Computed values

N migration at Rh(100) (toward the bulk) (most weakly bound N adatom at a coverage of 5.2 atoms/nm² (3 per cell), the rest remaining adsorbed, from its most stable surface site to its most stable subsurface site within 2.15 Å of the surface) was studied in RPBE + harmonic transition-state theory on rescaled rev-vdW-DF2 geometries and vibrations (remark: not checked against measurements), where its log₁₀(k/s⁻¹) at 200 °C equals -2.1, its log₁₀(k/s⁻¹) at 300 °C equals 0.4 and its log₁₀(k/s⁻¹) at 400 °C equals 2.2.

Within RPBE + harmonic transition-state theory on rescaled rev-vdW-DF2 geometries and vibrations, N diffusion away from the bulk at the Si-terminated NbSi2(10-12) surface (1.0 at./nm² of N, subsurface-to-surface migration between the most stable sites, starting depth up to 2.15 Å) (remark: not checked against measurements) is found to have a log₁₀(k/s⁻¹) at 200 °C of 8.3, a log₁₀(k/s⁻¹) at 300 °C of 9.1 and a log₁₀(k/s⁻¹) at 400 °C of 9.7.

Within rev-vdW-DF2 + harmonic transition-state theory, N diffusion away from the bulk at the Al-terminated Al3Ti(110) surface (1.4 N atoms/nm², from the lowest-energy site at a depth of 2.15–5 Å to the lowest-energy site within 2.15 Å below the surface) (remark: not checked against measurements) is found to have a log₁₀(k/s⁻¹) at 200 °C of -0.3, a log₁₀(k/s⁻¹) at 300 °C of 2.0 and a log₁₀(k/s⁻¹) at 400 °C of 3.6.

Within rev-vdW-DF2 + harmonic transition-state theory, out-diffusion of O at Si-terminated C49-TiSi2(021) (axes a < c < b, the most weakly bound atom of an adsorbed layer of 4.9 O atoms/nm² (4 per cell), with the others left on the surface, from its most stable site up to 2.37 Å deep to that on the surface) (remark: not checked against measurements; the real surface would probably be partly covered by its own adatoms) is found to have a log₁₀(k/s⁻¹) at 200 °C of 10.6, a log₁₀(k/s⁻¹) at 300 °C of 11.0 and a log₁₀(k/s⁻¹) at 400 °C of 11.3.